When the (100) face of orthorhombic TiZr₂GeO₈ (Imm2, orthorhombic) (9.9-Å-thick slab) is calculated with DFT (PBEsol), the ionization potential is 6.9 eV.

We ran DFT-LDA on the (001) face of tetragonal ZrCu₄S₄ (I4̄2m, tetragonal) (10.7-Å-thick slab) and found that its ionization potential is 5.9 eV.

When the (010) face of orthorhombic Zn₃Cd₂S₄Se (Imm2, orthorhombic) (7.9-Å-thick slab) is calculated with r2SCAN meta-GGA, the ionization potential is 5.8 eV.

We ran DFT (PBEsol) on the (010) surface of KNa2P (Pmmn) (12.8 Å film) and found that its ionization potential is 2.7 eV.

When a (001) film of Pb2O3 (about 9 Å thick, with Sn for the outermost Pb) is calculated with HISS, the ionization potential is 6.3 eV.

When the (010) surface of KCN (Cc) (10.9 Å film) is calculated with mTASK, the ionization potential is 6.3 eV.

We ran HISS+SOC on a 2D sheet of SiSbSe₃ and found that its ionization potential is 6.0 eV.

We ran HISS on a neutral chlorine-on-tellurium antisite defect (Cl_{Te}) in a sheet of RhTeCl (36 atoms per supercell) (remark: doubtful) and found that its ionization potential is 5.6 eV.

We ran HSE06 hybrid DFT on the (112̄0) face of rhombohedral CdK₂Cs₂P₂ (R3̄m, rhombohedral) (11.5-Å-thick slab) and found that its ionization potential is 2.8 eV.

We ran HSE06 hybrid DFT on the (100) face of tetragonal Cs₅HBr₄ (I4/mmm, tetragonal) (10.1-Å-thick slab) and found that its ionization potential is 4.4 eV.

When a (100)-oriented film of MgCaSb₂ (~9 Å thick ({100} of the parent tetragonal lattice), outermost Mg replaced by Zn) is calculated with HSE06 hybrid DFT, the ionization potential is 4.4 eV.

When the (112̄0) face of hexagonal SrHSBr (P6₃mc, hexagonal) (11.7-Å-thick slab) is calculated with rev-vdW-DF2, the ionization potential is 5.9 eV.

We ran HSE06 hybrid DFT on the (001) face of monoclinic Bi₂RuNaO₆ (P2₁/c, monoclinic) (8.0-Å-thick slab) (remark: not the ground state) and found that its ionization potential is 5.3 eV.

We ran r2SCAN+D3(BJ) on the (100) face of orthorhombic sodium copper trifluoride (Pnma, orthorhombic) (8.3-Å-thick slab) and found that its ionization potential is 6.8 eV.

We ran r2SCAN meta-GGA on a (11-20) film of Ga3AlPSb3 (about 8 Å thick (on the ordered crystal's own axes)) and found that its ionization potential is 5.1 eV.

We ran rVV10 on the (100) surface of MgCdO2 (Pmmn) (9.4 Å film) and found that its ionization potential is 4.9 eV.

When the (110) face of monoclinic Ba₄SbBr₅ (C2/m, monoclinic) (19.0-Å-thick slab) is calculated with DFT-LDA, the ionization potential is 4.2 eV.

When the (112̄0) face of rhombohedral Al₅PSb₄ (R3m, rhombohedral) (4.3-Å-thick slab) is calculated with DFT (PBEsol), the ionization potential is 5.3 eV.

When the (001) face of orthorhombic ZrMgN₂ (Pnma, orthorhombic) (11.1-Å-thick slab) is calculated with r2SCAN meta-GGA, the ionization potential is 3.7 eV.

When the (001) face of monoclinic magnesium metavanadate (C2/c, monoclinic) (5.4-Å-thick slab) is calculated with PBEsol+U, the ionization potential is 7.2 eV.

When the (010) face of monoclinic Ga₂SSe₂ (Cm, monoclinic) (9.4-Å-thick slab) is calculated with optPBE-vdW, the ionization potential is 5.9 eV.

When the (010) face of orthorhombic Cd₂MgS₃ (Cmc2₁, orthorhombic) (10.6-Å-thick slab) is calculated with r2SCAN meta-GGA, the ionization potential is 6.4 eV.

When the (100) face of orthorhombic MgRb₂ClBr₃ (Immm, orthorhombic) (10.0-Å-thick slab) is calculated with r2SCAN meta-GGA, the ionization potential is 5.8 eV.

When the (112̄0) face of trigonal Cd₂KCsP₂ (P3̄m1, trigonal) (8.8-Å-thick slab) is calculated with PBEsol+D3(BJ), the ionization potential is 3.5 eV.

We ran sX-LDA on the (010) face of orthorhombic Al₅PAsSb₃ (Imm2, orthorhombic) (8.4-Å-thick slab) and found that its ionization potential is 5.3 eV.

We ran SCAN+rVV10 on the (001) face of monoclinic AlGa₂InS₆ (C2/c, monoclinic) (12.4-Å-thick slab) and found that its ionization potential is 6.6 eV.

We ran HSE06 hybrid DFT on a (010) film of SrTa2O6 (about 8 Å thick (on the ordered crystal's own axes), with Sb for the outermost Ta) and found that its ionization potential is 7.7 eV.

We ran rVV10 on a 2D sheet of monoclinic RhPoAt (C2/m, monoclinic) (2 ML) and found that its ionization potential is 4.5 eV.

When the (0001) face of rhombohedral calcium hafnate (R3̄, rhombohedral) (10.1-Å-thick slab) is calculated with HSE06 hybrid DFT, the ionization potential is 5.0 eV.

When a 2D sheet of triclinic V₂BaF₁₂ (P1, triclinic) (2 ML) is calculated with HSE06+D3(BJ), the ionization potential is 11.6 eV.

When the (110) face of monoclinic BeCsCl₃ (C2/m, monoclinic) (20.9-Å-thick slab) is calculated with HSE06 hybrid DFT, the ionization potential is 7.4 eV.

We ran DFT (PBEsol) on the (010) surface of ZnInGeAs3 (Cm) (8.2 Å film) and found that its ionization potential is 4.9 eV.